First-principles data

| Formula | Case | Method | Remark | Result |
|---|---|---|---|---|
| clean Si(001)-(2×1) | reaction Ge2H6(g) → Ge2H5* + H* (dissociative adsorption) at the two atoms of one dimer (bare Ge and bare Ge), lateral cell area of 2.36 nm² | transition-state theory on rev-vdW-DF2//r2SCAN+rVV10 | r2SCAN+rVV10 missed its lab check on barriers; a barrierless path may exist | log₁₀ of the first-order rate constant for reaction from the adsorbed state, in s⁻¹, at 400 °C 7.0; log₁₀ of the first-order rate constant for reaction from the adsorbed state, in s⁻¹, at 600 °C 8.1 |
| α-cristobalite SiO2(101) with 4.9 single silanols per nm² | reaction O-VO(OiPr)2* → O-VO(OH)(OiPr)* + MeCH=CH2 (alkene elimination; following O-H* + VO(OiPr)3 → O-VO(OiPr)2* + iPrOH; the grafted V is bonded to one O of the surface), 1.63 nm² cell | transition-state theory on RPBE//r2SCAN+rVV10 | not checked against measurements | log10(k/s⁻¹) at 100 °C -11.2; log10(k/s⁻¹) at 200 °C -5.9; log10(k/s⁻¹) at 300 °C -2.5; log10(k/s⁻¹) at 400 °C -0.1 |
| otherwise H-covered 4H-SiC(11-20) | reaction F* + H* → HF(g) (recombinative desorption) at two bonded surface atoms (Si-F and C-H), 1.07 nm² cell | transition-state theory on rev-vdW-DF2//r2SCAN+rVV10 | r2SCAN+rVV10 missed its lab check on barriers; the products lie above the transition state | log10 of the barrier-crossing rate constant (k in s⁻¹) at 1100 °C 0.6; log10 of the barrier-crossing rate constant (k in s⁻¹) at 1350 °C 2.7; log10 of the barrier-crossing rate constant (k in s⁻¹) at 1600 °C 4.2 |
| otherwise clean GaP(110) surface | reaction SiH3* → SiH2* + H* (decomposition of an adsorbed fragment; the group's H moves to a surface Ga atom that is two bonds from its site, and its Si atom bonds to a surface P atom that is three or more bonds from its site) at two bonded surface atoms (Ga-SiH3 and P-H), lateral cell size 1.25 nm² | transition-state theory on r2SCAN+rVV10 | this method missed its lab check on barriers | log10 of the barrier-crossing rate constant (k in s⁻¹) at 400 °C 5.3; log10 of the barrier-crossing rate constant (k in s⁻¹) at 550 °C 6.4; log10 of the barrier-crossing rate constant (k in s⁻¹) at 700 °C 7.2 |
| β-Si₃N₄(0001) functionalized with 6.0 NH₂ and 6.0 NH per square nanometer | reaction N-H* + N-Ta(NMe2)4* → (N)2Ta(NMe2)3* + HNMe2 (later ligand exchange; following N-H* + Ta(NMe2)5 → N-Ta(NMe2)4* + HNMe2; the grafted Ta is bonded to one NH of the surface), lateral cell size 1.50 nm² | transition-state theory on RPBE//r2SCAN+rVV10 | r2SCAN+rVV10 missed its lab check on barriers; may be largely strain | log10 of the barrier-crossing rate constant (k in s⁻¹) at 100 °C -9.3; log10 of the barrier-crossing rate constant (k in s⁻¹) at 200 °C -4.6; log10 of the barrier-crossing rate constant (k in s⁻¹) at 300 °C -1.6; log10 of the barrier-crossing rate constant (k in s⁻¹) at 400 °C 0.6 |
| Ge(100)-(2×1), with one H on each dimer atom | etch step (*Ge)GeH3 + *Ge-H → *Ge + *Ge + GeH4(g) (GeH4 leaving, with a neighbour's H; once the site has reacted with 2 H2), 1.28 nm² cell | transition-state theory on r2SCAN+rVV10 | this method missed its lab check on barriers | log10 of the barrier-crossing rate constant in s⁻¹ at 25 °C -11.3; log10 of the barrier-crossing rate constant in s⁻¹ at 250 °C -0.5; log10 of the barrier-crossing rate constant in s⁻¹ at 600 °C 5.3 |
| Ru(101̄0) with a terrace Cl density of 1.1 per nm² | etch step *RuO2Cl + *Cl → RuO2Cl2(g) (the Ru is an adatom, and takes Cl from the terrace), A = 0.92 nm² per surface cell | transition-state theory on RPBE//r2SCAN+rVV10 | not checked against measurements; its electronic state is in doubt; r2SCAN+rVV10's magnetism here may be an artefact; the products lie above the transition state | log10(k/s⁻¹) for barrier crossing at 25 °C 3.8; log10(k/s⁻¹) for barrier crossing at 250 °C 7.6; log10(k/s⁻¹) for barrier crossing at 600 °C 9.6 |
| F-terminated β-Ga₂O₃(010) (11.6 F/nm²) | ligand transfer F* + CH3OH → OCH3* + HF, which hands OCH3 to a top Ga atom (originally bonded to 3 F and 2 O), A = 1.37 nm² per surface cell | transition-state theory on RPBE//r2SCAN+rVV10 | r2SCAN+rVV10 missed its lab check on barriers; the surface is metastable, as it has a lower form | log10 of the first-order rate constant in s⁻¹ for reaction of the adsorbed reactant at 150 °C 0.6; log10 of the first-order rate constant in s⁻¹ for reaction of the adsorbed reactant at 250 °C 3.1; log10 of the first-order rate constant in s⁻¹ for reaction of the adsorbed reactant at 350 °C 4.7 |